- ZrO₂ in space group Pca2₁ (No. 29), (101) film, biaxial strain ε = +2%, uniform switching, tetragonal pathway: r2SCAN+rVV10 (remark: not checked against measurements) ferroelectric switching energy barrier 26.4 meV per formula unit, half of the polarisation reversal 2P_s along the c-axis 47.4 μC cm⁻², out-of-plane component of the spontaneous polarization (Ps) 33.5 μC cm⁻²
- polar orthorhombic (Pca21) HfO2 with Al on 3.12% of the cation sites and V on 3.12% of the cation sites, stress-free, one quasi-random Hf30AlVO64 cell, lowest unconstrained path found for polarization reversal in 32 formula units: DFT-PBEsol (remark: not checked against measurements) ferroelectric switching energy barrier 38.9 meV per formula unit
- wurtzite AlN with Mg on 16.7% of the cation sites and Hf on 16.7% of the cation sites, (0001) film at -1% biaxial strain, one quasi-random Al32Mg8Hf8N48 cell, lowest unconstrained path found for polarization reversal in 48 formula units: DFT-PBEsol (remark: not checked against measurements) ferroelectric switching energy barrier 68.5 meV per formula unit
- polar orthorhombic (Pca21) HfO₂ with Ba on 6.25% of the cation sites and compensating vacancies on 3.12% of the O sites, film orientation (111), 0% biaxial strain, single quasi-random Hf₃₀Ba₂O₆₂ supercell, lowest unconstrained path located for switching 32 formula units: DFT (LDA) (remark: not checked against measurements) ferroelectric switching energy barrier 24.5 meV per formula unit